Simulation summary

SevenNet-0 (machine-learned potential) run on InAg3O2 in R-3m finished: minimum optical phonon frequency ω_min at the Γ point (imaginary modes negative) = 35.32 cm-1
PET-MAD-S 1.6 (machine-learned potential) run on V2CP in P4/mmm finished: minimum optical phonon frequency ω_min at the Γ point (imaginary modes negative) = -187.3 cm-1
MACE-MPA-0 (machine-learned potential) run on SnC2O6 in C2 finished: minimum optical phonon frequency ω_min at the Γ point (imaginary modes negative) = 108.7 cm-1
Stillinger-Weber (force field) run on Hg3ZnTe4 in P-4m2, +2.4% biaxial strain parallel to (001), zero out-of-plane strain finished: minimum optical phonon frequency ω_min at the Γ point (imaginary modes negative) = 37.14 cm-1
DFT-PBEsol run on rutile (TiO2), +1.2% biaxial strain parallel to (001) finished: minimum optical phonon frequency ω_min at the Γ point (imaginary modes negative) = 27.29 cm-1, direction-averaged optical dielectric constant = 7.891, mean long-wavelength refractive index = 2.809 [expt.: unstrained TiO2 (rutile, P42/mnm): electronic permittivity 7, refractive index 2.7 (visible)]
DFT-PBEsol run on AgAuGa2O4 in P-6m2 finished: minimum optical phonon frequency ω_min at the Γ point (imaginary modes negative) = 43.08 cm-1
WC run on HgZnS2 in P63mc finished: minimum optical phonon frequency ω_min at the Γ point (imaginary modes negative) = 19.63 cm-1
SCAN run on AgAu2N in P4/mmm finished: minimum optical phonon frequency ω_min at the Γ point (imaginary modes negative) = -30.44 cm-1
rVV10 run on ottemannite Sn2S3 in Pnma, +3% biaxial strain parallel to (010) finished: minimum optical phonon frequency ω_min at the Γ point (imaginary modes negative) = 24.82 cm-1
EAM (force field) run on gamma-CuTi-type ZrAg, -0.5% biaxial strain parallel to (100) finished: minimum optical phonon frequency ω_min at the Γ point (imaginary modes negative) = 116.0 cm-1
DFT-PBEsol run on Na5LiS6 in Amm2 finished: minimum optical phonon frequency ω_min at the Γ point (imaginary modes negative) = -75.87 cm-1
PET-MAD-S 1.6 (machine-learned potential) run on ScZn2Se3F in P-6m2 finished: minimum optical phonon frequency ω_min at the Γ point (imaginary modes negative) = 54.29 cm-1
PET-OMat-S (machine-learned potential) run on HfGeSi in F222 finished: minimum optical phonon frequency ω_min at the Γ point (imaginary modes negative) = 103.2 cm-1
MACE-MPA-0 (machine-learned potential) run on Ta2Ru2CN3 in P3m1 finished: minimum optical phonon frequency ω_min at the Γ point (imaginary modes negative) = -62.50 cm-1
DFT-PBE run on Rb2PtC2 in P-3m1 finished: minimum optical phonon frequency ω_min at the Γ point (imaginary modes negative) = 35.66 cm-1
PET-OMat-S (machine-learned potential) run on Pd2GeSi in Pmn21 finished: minimum optical phonon frequency ω_min at the Γ point (imaginary modes negative) = 82.82 cm-1
Stillinger-Weber (force field) run on CdZnSeTe in P3m1, +0.8% [11-20] uniaxial strain finished: minimum optical phonon frequency ω_min at the Γ point (imaginary modes negative) = 68.78 cm-1
PET-OMat-S (machine-learned potential) run on SnSi4C5 in I-4m2 finished: minimum optical phonon frequency ω_min at the Γ point (imaginary modes negative) = 137.6 cm-1
DFT-PBE run on Sc3AlN4 in C2/m, shear strain of +2.25% between the [100] and [010] directions finished: minimum optical phonon frequency ω_min at the Γ point (imaginary modes negative) = 180.8 cm-1
DFT (LDA) run on Be2BiI in P3m1 (remark: doubtful) finished: minimum optical phonon frequency ω_min at the Γ point (imaginary modes negative) = 34.94 cm-1
DFT (LDA) run on BaCuTeF in P4/nmm finished: minimum optical phonon frequency ω_min at the Γ point (imaginary modes negative) = -35.94 cm-1
CHGNet 0.3.0 (machine-learned potential) run on ZnSnCl6, 2D slab finished: minimum optical phonon frequency ω_min at the Γ point (imaginary modes negative) = 66.93 cm-1
GFN1-xTB (tight binding) run on hcp Cu, under 9 GPa pressure finished: minimum optical phonon frequency ω_min at the Γ point (imaginary modes negative) = 84.03 cm-1
DFT-PBE run on In3AlO6 in R3 finished: minimum optical phonon frequency ω_min at the Γ point (imaginary modes negative) = 127.5 cm-1, direction-averaged optical dielectric constant = 4.677, mean long-wavelength refractive index = 2.163
PET-OMat-S (machine-learned potential) run on ZrGeO4 in P-4m2 finished: minimum optical phonon frequency ω_min at the Γ point (imaginary modes negative) = -38.71 cm-1
DFT-PBEsol run on Cd2SiMoO7 in Cm finished: minimum optical phonon frequency ω_min at the Γ point (imaginary modes negative) = 69.44 cm-1, direction-averaged optical dielectric constant = 4.212, mean long-wavelength refractive index = 2.052
DFT-PBEsol run on AgCuS in Cmcm, +3% biaxial strain parallel to (001), zero out-of-plane strain (remark: doubtful: it relaxed to a cell whose proportions differ from the given one's by over 8%) finished: minimum optical phonon frequency ω_min at the Γ point (imaginary modes negative) = 16.07 cm-1
SevenNet-l3i5 (machine-learned potential) run on brannerite-type ThTi2O6 finished: minimum optical phonon frequency ω_min at the Γ point (imaginary modes negative) = 99.32 cm-1
SevenNet-l3i5 (machine-learned potential) run on Zn2SSe in P-4m2 finished: minimum optical phonon frequency ω_min at the Γ point (imaginary modes negative) = 78.31 cm-1
PET-OMat-S (machine-learned potential) run on Sr2TiNbO6 in P4/mmm finished: minimum optical phonon frequency ω_min at the Γ point (imaginary modes negative) = 85.26 cm-1
SevenNet-l3i5+D3(BJ) (machine-learned potential) run on rutile SnO2 in P42/mnm, ε = +2% along [001], all other strain components zero finished: minimum optical phonon frequency ω_min at the Γ point (imaginary modes negative) = 113.5 cm-1
DFT-PBEsol run on LaLuAl2O6 in I-42m finished: minimum optical phonon frequency ω_min at the Γ point (imaginary modes negative) = -151.0 cm-1